First-principles data

Within optB86b-vdW, Si4HBr (P2/m) is found to have a total magnetic moment per atom of 0.0 μ_B/atom.
(SBrF2)(AsF6) (P1, no. 1) was studied in r²SCAN+D4, where its calculated density equals 3.26 g/cc and its energy above the convex hull of competing phases equals 16 meV atom⁻¹.
CsCu2VSe4 (Ama2, no. 40) was studied in DFT (PBEsol), where its calculated band gap Eg equals 0.9 eV.
K2LiCuS2 (P-4m2) was studied in DFT (r2SCAN), where its calculated smallest direct band-gap energy Eg,dir equals 1.65 eV.
Be3SiO5 (P21) was studied in DFT (r2SCAN), where its volume equals 9 Å3/atom.
TcN4Cl2 (C2/m, no. 12) was studied in r²SCAN+rVV10, where its largest atomic magnetic moment equals 0.49 μ_B, its magnetic polarization J equals 0.00 T, its absolute DOS spin polarization at EF equals 0.0 % and its ferromagnetic stabilization energy relative to the lowest competing magnetic order equals -4 meV per magnetic atom.
Within DFT (PBE), Na5HoTe4 (Pmmn, no. 59) is found to have a ΔHf of -1.0 eV atom⁻¹.
NH3Cl2 (R3m, no. 160) was studied in r²SCAN+D4, where its calculated density equals 1.99 g/cc and its energy above the convex hull of competing phases equals 161 meV atom⁻¹.
CaEu3MgTe5 (R3m, no. 160) was studied in DFT (r2SCAN) (remark: the magnetic order is undecided), where its largest atomic magnetic moment equals 6.92 μ_B, its magnetic polarization J equals 0.74 T, its absolute DOS spin polarization at EF equals 100 % and its ferromagnetic stabilization energy relative to the lowest competing magnetic order equals 1 meV per magnetic atom.
Within DFT (r2SCAN), NaCrH3 (Pnma, no. 62) is found to have a calculated band gap Eg of 0.0 eV.
RbTlNi3S4 (Fmm2, no. 42) was studied in r²SCAN+rVV10, where its ΔHf equals -0.7 eV atom⁻¹.
V4O3F2 (P-3m1, no. 164) was studied in r²SCAN+U+rVV10, where its ΔHf equals -2.4 eV atom⁻¹.
CaNbVO6 (Cm, no. 8) was studied in DFT (r2SCAN), where its total magnetic moment per atom equals 0.0 μ_B/atom.
NaTiCl3 (Fddd, no. 70) (element: Ti) was studied in r²SCAN+U (U by linear response), where its band gap calculated with r2SCAN+U using its own U and without V equals 4.79 eV.
Within r²SCAN+rVV10, Ba2Ni3C6 (P-3m1, no. 164) (remark: the magnetic order is undecided) is found to have a total magnetic moment per atom of 0.1 μ_B/atom.
Within DD-r²SCANH, Be(BF4)2 (I-42d) is found to have a smallest vertical gap relative to the band gap Eg, both from DD-r2SCANH of 0.03 eV.